{"formula": "hydrogenated amorphous silicon carbonitride (a-SiCN:H, 39 at.% H, Si36N22C28H54 cell)", "case": "reaction Si-CH3 + HCl → Si-Cl + CH4 of one molecule with one Si-CH3 bond, single representative site, Si-C length 1.87 Å, attacked Si coordination 1 H + 3 C, leaving C coordination 3 H + 1 Si, angles at C of 105, 113 and 114 deg to the bond", "xc": "r²SCAN+rVV10", "remark": "this method missed its lab check on reaction energies; the glass is a bond-switching model", "Gibbs free energy of reaction at 25 °C with the byproduct released to the gas phase and each gas at 1 bar [eV]": -1.14, "Gibbs free energy of reaction at 400 °C with the byproduct released to the gas phase and each gas at 1 bar [eV]": -1.11, "Gibbs free energy of reaction at 900 °C with the byproduct released to the gas phase and each gas at 1 bar [eV]": -1.04}
{"formula": "beta-silicon nitride", "case": "vacancy-P pair (VSi–PSi), ground-state configuration in each charge state", "xc": "DFT-r2SCAN", "remark": "not checked against measurements", "lowest principal value of the elastic dipole tensor for q = -3, EF = E_VBM (positive = expansive) [eV]": -4.3, "second-largest principal value of the elastic dipole tensor Pij at q = -3 with the Fermi level at the valence band edge (positive sign for expansion) [eV]": 5.7, "elastic dipole tensor, max. principal value (q = -3, EF at VBM, > 0 for expansion) [eV]": 14.7}
{"formula": "reaction between surface-bound SiF and H that leaves HF and Si adsorbed on a δ-Ni2Si(100) surface terminated by nickel (Miller indices for b < a < c)", "xc": "rev-vdW-DF2", "F-Si separation at the saddle point for the dissociating bond [angstrom]": 1.98, "F–H distance in the transition state, forming bond [angstrom]": 1.17, "TS imaginary mode frequency with a frozen slab (absolute value) [cm-1]": 948, "q_Bader(ads) at the TS [e]": 0.34, "zero-point energy contribution to the forward activation barrier [eV]": -0.08}
{"formula": "a parallel bilayer of CdI2-type ZnCl2 on H-MoTe2 in AbA CaB stacking", "case": "sites lettered from the bottom, anions in capitals, strained to a common lattice", "xc": "rev-vdW-DF2", "remark": "not checked against measurements", "electrostatic potential step Δφ across the slab (vacuum above minus below) [mV]": 147.5, "ω_shear (rigid layers) [cm-1]": 12.2, "LB mode frequency (rigid-layer approximation) [cm-1]": 29.1}
{"formula": "interstitial O in amorphous InGaZnO4 of low density (4.75 g/cm³)", "case": "at a site where it rests at charge 0 as a peroxide ion, with O bonded to In at 2.17 Å, In at 2.25 Å, and O bonded to Zn at 2.09 Å, In at 2.16 Å, Fermi level at the conduction band minimum, against ½O2", "xc": "HISS", "remark": "a learned potential made the glass; not checked against measurements, and a related check on crystals missed; one site in one model; includes a lasting rearrangement of the glass", "ΔEf (charge -2) [eV]": -2.25}
{"formula": "m-Hf0.5Zr0.5O2 (111) slab in vacuum (P21/c, 3 cation layers)", "case": "clean surfaces, Hf and Zr occupying alternate lattice planes", "xc": "r²SCAN+rVV10", "remark": "the same calculation in HSE06 missed its lab check; the k-mesh can miss a band edge", "depth of the bulk valence band maximum below the average of the two surface vacuum levels [eV]": 7.29}
{"formula": "amorphous In-Ga-Zn oxide (In:Ga:Zn = 2:2:1)", "case": "O atom (bonded to 2 In and 1 Zn at 1.93 to 2.08 Å), defect-free, quenched sample 2", "xc": "LAK on r²SCAN geometries", "remark": "such values missed their lab check; a learned potential made the glass", "¹⁷O quadrupolar coupling constant C_Q [MHz]": 5.77}
{"formula": "gas-phase dissociative ionization e⁻ + Hf(NH2)2(NMe2) → Hf(NH2)(NMe2) + NH2⁺ + 2 e⁻", "xc": "ωB97M-V//ωB97X-D3(BJ)", "remark": "not checked against measurements", "thermochemical reaction threshold ΔE(0 K) [eV]": 15.36}
{"formula": "clean Ru(0001)", "case": "band of the antisymmetric Ru-S stretch of S bonded to C and three Ru (one mode per cell) at the reacting site after the step EtSH → SEt* + H* (EtSH dissociates at a bond to H), slab model with a cell area of 1.0 nm²", "xc": "DFT-PBEsol", "remark": "not checked against measurements; the product may have lower forms", "IR intensity per cell from the dynamic dipole normal to the surface [km/mol]": 0.0}
{"formula": "WF6 on clean Ta-terminated θ-TaN(0001)", "case": "1.12 intact molecules per nm²", "xc": "vdW-DF2", "remark": "the surface is metastable, as it has a lower form; at best metastable, as a reacted form is lower in r2SCAN+rVV10", "length of the shortest adsorbate-to-surface F-Ta bond [angstrom]": 2.09}
{"formula": "gaseous In(allyl)3", "case": "name: tris(allyl)indium", "xc": "ωB97M-V without VV10//ωB97X-D3(BJ)", "total dipole moment [D]": 1.61}
{"formula": "the reaction Ti(cyclo[CCHCHCHCHCH])* → Ti* + cyclo[CCHCHCHCHCH]* on Si-terminated TiSi(210) (axes b < c < a)", "xc": "optB88-vdW//rev-vdW-DF2", "remark": "the same calculation in rev-vdW-DF2 missed its lab check", "activation energy from the adsorbed reactant [eV]": 1.98}